the reaction Rh(C2H4)2(acac)* → Rh(C2H4)2* + acac* on Rh(111) precovered with 5.7 NH per nm² (1.57 nm² cell, acac: acetylacetonate) was studied in r2SCAN+rVV10//rev-vdW-DF2 (remark: the same calculation in rev-vdW-DF2 missed its lab check on clean surfaces' barriers; the barrier may be far too high, as the path may not begin at the reactant's lowest pose; the slab's lower magnetic state isn't used; it binds differently on the clean surface), where its ΔE$_{TS}$ relative to the clean surface (gas-phase reference for both) equals 1.77 eV.
the dissociation of adsorbed N$_{2}$H$_{4}$ into adsorbed NH$_{2}$NH and H on Ir(111) at an EtCp precoverage of 1.9 nm⁻² (slab cell with a surface area of 1.61 nm²) was studied in rev-vdW-DF2 (remark: this method missed its lab check on clean surfaces' barriers; the clean surface's cell may differ in width), where its ΔE$_{TS}$ relative to the clean surface (gas-phase reference for both) equals 0.48 eV.
the reaction Ru(cymene)(chd)* + O* → Ru(chd)* + cyclo[C(CH(CH3)2)CHCHC(CH3)(O)CHCH]* on Ru(10-15) precovered with 5.9 O per nm² (1.69 nm² cell, chd: 1,3-cyclohexadiene, cymene: p-cymene) was studied in optB88-vdW//rev-vdW-DF2 (remark: the same calculation in rev-vdW-DF2 missed its lab check on clean surfaces' barriers; the layer rearranges into a higher form than its reference, and a lower one may exist; the search may have missed a lower arrangement of the layer; an earlier saddle may be higher; the clean surface's cell may differ in width), where its ΔE$_{TS}$ relative to the clean surface (gas-phase reference for both) equals 2.13 eV.
the step Mo((CH$_{3}$)$_{3}$CN)2(N(CH$_{3}$)$_{2}$)2* ⟶ Mo((CH$_{3}$)$_{3}$CN)2(CH$_{3}$NCH$_{2}$)(N(CH$_{3}$)$_{2}$)* + H* over Mo(110) bearing 4.6 × 10¹⁴ CN cm⁻² (slab cell with a surface area of 1.75 nm²) was studied in optB88-vdW//rev-vdW-DF2 (remark: the same calculation in rev-vdW-DF2 missed its lab check on clean surfaces' barriers; the surface itself rearranges; the layer rearranges into a higher form than its reference, and a lower one may exist; the clean surface's cell may differ in width), where its ΔE$_{TS}$ relative to the clean surface (gas-phase reference for both) equals 2.40 eV.